interstitial H near SiO2 on the (0001)/(000-1) faces of 4H-SiC, model 3 (2.4 Å into a-SiO2 from interface 2 (C-face 4H-SiC(000-1)/SiO2), coordinated by 1 O in charge state +1, by 1 O in charge state -1) was studied in HSE06 (remark: one site in one model; includes a wider rearrangement of the stack; its rebonding leaves an atom further out short of a bond; involves a charge that breaks a bond of the interface's own; the H stays a proton, with its electrons on the stack's own atoms; its depth differs with its charge; this method missed its lab check), where its defect effective U parameter centered on charge state 0 equals 0.90 eV.